{"compound": "amorphous InGaZnO4 of low density (5.24 g/cm³)", "system": "O atom (bonded to 2 Ga and 1 Zn; 3.59 Å from the defect) at an O vacancy (charge 0; the missing O was bonded to 1 In, 2 Ga and 1 Zn; nearest metals Zn at 1.7 Å, Ga at 1.8 Å, Ga at 1.9 Å, In at 2.5 Å and Zn at 3.7 Å)", "method": "HSE06 on r2SCAN geometries", "remark": "such values missed their lab check; a learned potential made the glass", "¹⁷O C_Q [MHz]": 3.75}
{"compound": "thermal ALD of Ru on Ru(0001) using Ru(TMM)(p-cymene) followed by O3", "system": "doses: 10 Pa for 2 s then 100 Pa for 10 s, with 5 s purges, cymene: p-cymene, tmm: trimethylenemethane", "method": "a mean-field microkinetic model on RPBE//rev-vdW-DF2 (worse than guessing on published processes)", "remark": "this model missed its lab check; the model has no sink for the precursor's carbon, so any that stays limits growth; etching; that may be false, as this functional puts deposition too far uphill; etching may be this functional's error", "net GPC (Ru, 400 °C) [atoms/nm²]": -1.1}
{"compound": "OH-terminated amorphous Al2O3 (7.2 OH nm⁻²)", "system": "reaction AlMe3 → AlMe2* + Me* (AlMe3 = trimethylaluminium) at a full inhibitor layer of (dimethylamino)trimethylsilane (bound by SiMe3(NMe2) + H* → SiC3H9* + C2H7N; 2.7 per nm²), less one molecule per cell,, cell footprint 1.11 nm²", "method": "rev-vdW-DF2//r2SCAN+rVV10", "remark": "not checked against measurements; from a constrained structure, not a true saddle; one patch of a glass that a learned potential made; the slab has a lower form", "apparent barrier (transition state vs. separated reactants) [eV]": 0.41, "activation energy Ea referenced to the adsorbed state [eV]": 1.99, "inhibitor-induced shift in transition-state energy (inhibited minus uninhibited surface, each at its best site) [eV]": 1.45}
{"compound": "Cl substituting for Co at the coincidence interface of B20 CoSi(001) with Ti-terminated TiN(111)", "system": "areal solute density 1/1.15 nm⁻², commensurate 6:15 surface cells, θ = 0°, ε(TiN) = 1.5%, -2.4%", "method": "DFT (r2SCAN)", "remark": "this method missed its lab check; an idealized interface, with no sites tried inside the TiN; the host has moments that may be an artifact; the interface was relaxed in a higher electronic state; the conductor would break within itself first", "Rice-Wang strengthening energy per solute atom (positive = strengthening, negative = embrittling), solute remaining on the TiN surface [eV]": -5.44, "shift in the work of separation per unit interface area due to segregation, for cleavage leaving the solute on TiN [J/m²]": -0.76}
{"compound": "N interstitial at the (110) twin boundary in MnP-type NiSi", "system": "preferred interstitial site, areal solute density 1/0.68 nm⁻²", "method": "DFT (r2SCAN)", "remark": "not checked against measurements", "E_segr vs interstitial solute in bulk NiSi (<0 = bound) [eV]": -0.49}
{"compound": "wurtzite GaN with Mg on 25% of the cation sites and Sn on 25% of the cation sites", "system": "stress-free, one quasi-random Ga24Mg12Sn12N48 cell", "method": "r2SCAN+rVV10", "mass density ρ [g cm⁻³]": 5.599, "ω_eff,⊥ of the polar phonons (⊥ c) [cm⁻¹]": 512, "effective polar phonon frequency (∥ c) [cm⁻¹]": 485}
{"compound": "reaction SiCl* → Cl* + Si* on Sc/Si-terminated ScSi(010) (axes c < a < b)", "method": "harmonic transition-state theory on RPBE//rev-vdW-DF2", "remark": "the program warned about an electronic state", "log10(k_rev/s⁻¹) at 300 °C, per site at unit coverages": 1.2}
{"compound": "bare Mo(110)", "system": "reaction SiH2(NEt2)2 → SiH(NEt2)2* + H* (SiH2(NEt2)2 = bis(diethylamino)silane) at a full inhibitor layer of aniline (bound by aniline → C6H6N* + ½ H2; 2.6 per nm²), less one molecule per cell,, 1.54 nm² cell, gas at 10 Pa", "method": "transition-state theory on rev-vdW-DF2//r2SCAN+rVV10", "remark": "not checked against measurements; with estimated vibrations", "Arrhenius Ea of the reaction from the adsorbed state at 250 °C [eV]": 0.21, "decadic logarithm of the rate coefficient in s⁻¹ for reaction out of the adsorbed state at 250 °C": 11.0, "log10 of the rate constant of the reverse reaction in s⁻¹ at 250 °C": 10.2, "log10 of the reactive uptake coefficient at 250 °C": 0.0}
{"compound": "antipolar HfO2 (orthorhombic, Pbca, No. 61) with cation-site occupancies of 3.12% Al and 3.12% Gd and a compensating O-site vacancy fraction of 1.56%", "system": "no applied stress, one SQS realization with cell contents Hf30AlGdO63", "method": "r2SCAN+rVV10", "cell volume divided by the number of cation sites [Å^3]": 32.99}
{"compound": "RuAl", "space_group": "Pm-3m", "system": "unsupported 1.04-nm-thick nanosheet with (100) faces, made, 7 atomic planes, Al termination on each side, ordered N adsorption on the top surface at 5.6 atoms nm⁻², [010] transport at 300 K", "method": "PBEsol on rescaled r2SCAN geometries", "remark": "not checked against measurements", "ballistic electrical conductance per unit width with a rigid -0.2 eV shift of the Fermi level [G₀/nm]": 10.6, "ballistic electrical conductance per unit width with a rigid -0.1 eV shift of the Fermi level [G₀/nm]": 9.31, "ballistic electrical conductance per unit width with a rigid +0.1 eV shift of the Fermi level [G₀/nm]": 7.22, "ballistic electrical conductance per unit width with a rigid +0.2 eV shift of the Fermi level [G₀/nm]": 6.68}
{"compound": "monoclinic HfO2", "space_group": "P21/c", "system": "Ta on Hf's site, charge -1, spin 1, about C1 symmetry, nucleus: Hf with 7 O at 2.06 to 2.25 Å, 3.39 Å from the atom with the most spin", "method": "DD-PBE0 on HSE06 geometries", "atomic spin population (Voronoi partitioning) [electrons]": 0.015}
{"compound": "a-In-Ga-O (cation ratio In:Ga = 1:5)", "system": "O atom (bonded to 2 In and 2 Ga; 3.51 Å from the defect) at interstitial H (charge -1; as H on metal; nearest metals Ga at 1.7 Å, In at 2.0 Å, Ga at 3.1 Å, Ga at 3.2 Å and Ga at 3.2 Å)", "method": "DFT (r2SCAN)", "remark": "such values missed their lab check; a learned potential made the glass; usually not the lowest form at this charge; includes a lasting rearrangement of the glass; the sign means little, as η is near 1", "¹⁷O C_Q [MHz]": 2.54, "ηQ": 0.96}
{"compound": "amorphous In-Ga-Zn oxide (In:Ga:Zn = 2:1:1)", "system": "O atom (bonded to 2 In and 1 Ga; 3.99 Å from the defect) at an O vacancy (charge +2; the missing O was bonded to 4 In; nearest metals In at 2.1 Å, In at 2.2 Å, In at 2.6 Å, In at 2.9 Å and In at 3.5 Å)", "method": "DFT (r2SCAN)", "remark": "such values missed their lab check; a learned potential made the glass", "¹⁷O C_Q [MHz]": 3.46, "ηQ": 0.49}
{"compound": "otherwise H-covered Ge(110)", "system": "reaction SiH3CH3(g) → SiH2CH3* + H* (dissociative adsorption) at two bonded surface atoms (bare Ge and bare Ge), 1.36 nm² cell", "method": "r2SCAN+rVV10", "zero-point correction to Ea from the adsorbed state [eV]": -0.03, "ZPE correction to the apparent activation barrier, measured from the separated reactants [eV]": -0.01, "ZPE shift of the initial-state adsorption energy (before reaction) [eV]": 0.02, "ZPE correction to the reaction energy, separated reactants → product [eV]": 0.04}
{"compound": "B-Ta2O5", "space_group": "C2/c", "system": "Cr on Ta's site", "method": "hybrid DFT (HSE06)", "remark": "less sure for a partly filled d or f shell; the host's gap is unsure; this method missed its lab check", "(1+/0) thermodynamic transition level above the valence band edge [eV]": 1.05, "(1+/0) thermodynamic transition level below the conduction band edge [eV]": 3.71, "(0/1-) thermodynamic transition level above the valence band edge [eV]": 1.61, "(0/1-) thermodynamic transition level below the conduction band edge [eV]": 3.15, "(1-/2-) thermodynamic transition level above the valence band edge [eV]": 1.92, "(1-/2-) thermodynamic transition level below the conduction band edge [eV]": 2.84}
{"compound": "silyl-transfer reaction SiH2I2 + SiH4 → SiH3SiHI2 + H2 in the gas phase", "method": "ωB97X-D3(BJ)", "Si-Si distance (new bond in the first product) [Å]": 2.32, "Si-Si Mayer bond order (new bond in the first product)": 0.93, "reaction-centre Si charge in the first product by Hirshfeld partitioning [e]": 0.16, "d(H–H) of the new bond in the second product [angstrom]": 0.76, "order of the new H–H bond in the second reaction product from Mayer analysis": 1.00}